| compound | space group | system | functional | ionization energy [eV] |
|---|---|---|---|---|
| Rb3AuI2 | I4/mmm, #139 | (100)-oriented surface, 5.1 Å film | SOGGA | 4.99 |
| BiAlO3 | - | (100) thin film, about 8 Å thick (on the ordered crystal's own axes), with Y for the outermost Bi | HSE06 | 6.65 |
| MgZn2Te3 | Cmc21, #36 | (110)-oriented surface, 12.8 Å film | PBEsol | 5.46 |
| AgHg2AlS4 | I-42m, #121 | (100)-oriented surface, 5.8 Å film | r²SCAN | 6.57 |
| TaNO | I41md | (100) surface, 7.8 Å film | PBEsol | 6.34 |
| Ca2SF2 | P-3m1, #164 | (11-20)-oriented surface, 9.7 Å film | HISS | 5.49 |
| Sn2PtS6 | C2/m | sheet, 2 layers | HSE06+D3 | 6.96 |
| Pb5Se3Te2 | Immm, #71 | (010)-oriented surface, 9.4 Å film | r²SCAN | 4.60 |
| BaBePH | P3m1 | (11-20) surface, 13.9 Å film | r2SCAN+D4 | 3.74 |
| PbFCl-type HoSF | - | (100)-oriented surface, 3.7 Å film | HSE06 | 7.06 |
| Sr2CdPAs | Cmc21 | (100) surface, 8.7 Å film | PBEsol | 3.67 |
| CdHg2STe2 | Imm2, #44 | (100)-oriented surface, 8.9 Å film | PBEsol | 5.09 |